DFT results

[GAM] PdCoSi₄ [R-3m], (11-20) slab, 3.9 Å slab: density of states N(E) averaged over approximately E_F ± 0.2 eV = 0.455 states/eV per atom
[WC] Au₂Nb [P6/mmm], (10-10) slab, 4.0 Å slab: density of states N(E) averaged over approximately E_F ± 0.2 eV = 1.294 states/eV per atom
[vdW-DF-cx] CaNi2Cu4 [I4/mmm]: density of states N(E) averaged over approximately E_F ± 0.2 eV = 0.565 states/eV per atom
[HSE06] PtTi₂, (100) slab, t ≈ 8 Å, outermost Pt atoms replaced with Rh: density of states N(E) averaged over approximately E_F ± 0.2 eV = 0.552 states/eV per atom
[rev-vdW-DF2] Ti₂Hf₃Se₈Te₂ [Cm], 2D slab, 1L: density of states N(E) averaged over approximately E_F ± 0.2 eV = 0.247 states/eV per atom
[GGA-PBEsol] Pt5Cu6Zn [Immm], (001) surface, 11.4 Å film: density of states N(E) averaged over approximately E_F ± 0.2 eV = 0.579 states/eV per atom
[optB86b-vdW] Ta₃Zr₂Ge₄ [P2₁/c], (010) slab, 13.9 Å slab: density of states N(E) averaged over approximately E_F ± 0.2 eV = 0.490 states/eV per atom
[GGA-PBEsol] SnSc₄C₂Se [P-6m2], (11-20) slab, 6.8 Å slab: density of states N(E) averaged over approximately E_F ± 0.2 eV = 0.255 states/eV per atom
[r2SCAN+D3(BJ)-ATM] ThCd2 [P6/mmm], (11-20) surface, 7.5 Å film (remark: doubtful): density of states N(E) averaged over approximately E_F ± 0.2 eV = 0.999 states/eV per atom
[r2SCAN+SOC] SnY₄Te₄ [C2/m], (010) slab, 6.4 Å slab: density of states N(E) averaged over approximately E_F ± 0.2 eV = 0.464 states/eV per atom
[HSE06] Sc5Co2 [C2/c], (001) surface, 12.6 Å film: density of states N(E) averaged over approximately E_F ± 0.2 eV = 0.688 states/eV per atom
[GGA-PBEsol] CuAu [I4₁/amd]: density of states N(E) averaged over approximately E_F ± 0.2 eV = 0.286 states/eV per atom, ⟨v_F⟩ = 11.17 10⁵ m/s
[r2SCAN+D3(BJ)-ATM+SOC] AuYSi [P6₃mc] (remark: doubtful): density of states N(E) averaged over approximately E_F ± 0.2 eV = 0.402 states/eV per atom
[GGA-PBEsol] IrSr₂O₃, (100) slab, slab thickness of about 7 Å, indexed in the ordered cell, Ir atoms nearest the surface replaced with Rh: density of states N(E) averaged over approximately E_F ± 0.2 eV = 0.385 states/eV per atom, spin polarization P close to the Fermi level = 15.80 %, highest spin magnetic moment among all atomic sites = 0.057 μB
[r²SCAN] Cu₃Ag [P4/nmm]: density of states N(E) averaged over approximately E_F ± 0.2 eV = 0.280 states/eV per atom
[r²SCAN] AlCu₂Ca [P6₃/mmc], (10-10) slab, 3.6 Å slab: density of states N(E) averaged over approximately E_F ± 0.2 eV = 0.484 states/eV per atom